DFT results

SrAgCu(112̄0) surface (P6̄m2, no. 187) (8.9 Å film) was studied in DFT (LDA), where its work function equals 3.02 eV. Within r²SCAN+D3(BJ)-ATM, Ag₅Te₂Se(010) surface (C2/c, no. 15) (13.4 Å film) is found to have a work function of 5.31 eV. Within hybrid DFT (HSE06), a two-dimensional crystal of NbWS₃Se (remark: doubtful) is found to have a work function of 6.07 eV. CaLaInGa(110) surface (F4̄3m, no. 216) (8.0 Å film) was studied in DFT (PBEsol) (remark: doubtful: the cell's symmetry or starting geometry may have kept it from a lower structure), where its work function equals 3.48 eV.